Simulation summary

PBEsol gives the Pd(Co) defect in MnCo2CSn (P4/mmm) (1 in 12) (remark: doubtful) a substitutional energy of 0.77 eV.

MACE-MPA-0 (machine-learned potential) predicts that the Si(N) defect in In4NP3 (Pmm2) (1 in 4) has a substitutional energy of 0.22 eV.

HSE06 predicts that the Zn(Ga) defect (site 2 of 2) in InGaP2 (P1) (1 in 8) (remark: doubtful: it includes the strain energy of another functional's geometry) has a substitutional energy of 1.34 eV.

PET-OMat-S (machine-learned potential) predicts that the S(Sb) defect (8-fold site) in RbSb (P2_1/c) (1 in 16) has a substitutional energy of -0.63 eV.

PBEsol predicts that Ag substituting for Rh (next to 6 Lu and 3 Sn) in LuRhSn (P31m) (1 in 9) (remark: doubtful) has a substitutional energy of 0.77 eV.

MS-PBEl gives the Cd(Sb) defect (site 3 of 3) in hexagonal Sb2Te (P-3m1) (1 in 24) (remark: doubtful: it includes the strain energy of another functional's geometry) a substitutional energy of 0.58 eV.

r2SCAN+rVV10 gives Br substituting for S (site 2 of 3) in Y3CuSiS7 (P63) (1 in 14) (remark: doubtful: it includes the strain energy of another functional's geometry) a substitutional energy of 1.79 eV.

r2SCAN+rVV10 predicts that the Mo(Nb) defect in Hf4NbC4 (I4/m) (1 in 4) has a substitutional energy of 0.88 eV.

r2SCAN+SOC predicts that the Bi(Si) defect in Ni6SiSb (P4/mmm) (1 in 4) has a substitutional energy of 3.19 eV.

PET-MAD-S 1.6 (machine-learned potential) predicts that the Lu(Ba) defect in Ba2RuN2 (I4/mmm) (1 in 10) has a substitutional energy of -0.63 eV.

HSE06 gives the Pd(Zn) defect in pyrite-type zinc dioxide (1 in 16) a substitutional energy of 2.65 eV.

r²SCAN gives Pd substituting for Pt (10-fold site) in YScPt2 (P21/m) (1 in 16) a substitutional energy of 0.81 eV.

PET-OMat-S (machine-learned potential) gives the Pb(As) defect (site 1 of 3) in Y2IrNi3As4 (P-4m2) (1 in 16) a substitutional energy of 1.97 eV.

r²SCAN predicts that the Au(Co) defect (next to 8 Co and 4 Fe) in FeCo2Ni2 (I4mm) (1 in 18) has a substitutional energy of 0.86 eV.

r2SCAN+rVV10 predicts that Pb substituting for Cu in YCuW2O8 (P2/c) (1 in 4) has a substitutional energy of 0.31 eV.

PBEsol predicts that the P(V) defect in vanadium(II) selenide (P6_3/mmc) (1 in 18) (remark: not the ground state) has a substitutional energy of 2.15 eV.